Simulation summary

BPSG dielectric containing three boron and two phosphorus atoms per 14 silicon atoms (represented by Si28B6P4O75), reaction P=O + H2O → P(OH)-OH of one molecule with one P=O bond, at one 1.45 Å bond picked as typical, with the attacked P bonded to O at 1.45, O at 1.56, O at 1.57 and O at 1.61 Å, and the double bond's O to 1 P / transition-state theory on r²SCAN+rVV10 (remark: not checked against measurements; the glass is a bond-switching model; no tunnelling or back reaction) / common logarithm of the preexponential factor A in s⁻¹ (T = 900 °C, zero-point contribution included) 13.0
porous organosilicate glass (SiCOH) with two methyl groups to three Si (modelled as Si27C18O45H54), reaction Si-O + H2O → Si-OH + H-O of one molecule with one Si-O bond, at one 1.63 Å bond picked for a low product, with the attacked Si bonded to 3 O and 1 C, and the leaving O to 2 Si at an angle of 160° to the bond / transition-state theory on r²SCAN+rVV10 (remark: not checked against measurements; the glass is a bond-switching model; rough, as the saddle's unstable mode wasn't resolved; no tunnelling or back reaction) / common logarithm of the preexponential factor A in s⁻¹ (T = 900 °C, zero-point contribution included) 11.2